First-principles data

With r2SCAN with spin–orbit coupling, we obtain for CaPbCdO2Cl2 (Cm, No. 8) a spin splitting of the valence band of 29 meV, a conduction-band spin splitting Δc of 96 meV and a linear spin-splitting coefficient of the conduction band of 0.43 eV Å. With r2SCAN, we obtain for Ba2Ni5Ge4 (C2/m, No. 12) a colour parameter L* of 74, an a* of 1, a b* coordinate in CIELAB colour space of 10 and a chroma C* of 10. Calculations on Fr2ThF6 (P-62m) with r2SCAN shifted to the HSE06 gap with spin–orbit coupling yield an ordinary-ray index of refraction at a wavelength of 589 nm of 1.60 and an index of refraction along c at a wavelength of 589 nm of 1.62. With r2SCAN, we obtain for Nb2RhIr (P4/mmm) a shortest Nb–Ir bond length of 2.79 Å and a shortest Nb–Rh bond length of 2.79 Å. With r2SCAN, we obtain for Mg3Ni2 (R-3, No. 148) a colour parameter L* of 80, an a* of 6, a b* coordinate in CIELAB colour space of -3 and a chroma C* of 7. With r2SCAN+rVV10, we obtain for Cd3In4Cl10 (I4/mmm, No. 139) a mean energy of the filled chlorine 3p states measured from the valence band edge of -2.15 eV. Calculations on Sr2MnHfO6 (C2/m, No. 12) with r2SCAN+U shifted to the HSE06 gap yield a long-wavelength refractive index of 2.17, an ε_inf of 4.70, a refractive index at 589 nm of 2.25, an optical birefringence (λ → ∞) of 0.007, a refractive-index anisotropy at 589 nm of 0.008 and an Abbe no. of 19. Calculations on Ca2SBr2 (R-3m, No. 166) with r2SCAN+rVV10 yield a shortest Ca–Br bond length of 2.87 Å and a shortest Ca–S bond length of 2.87 Å.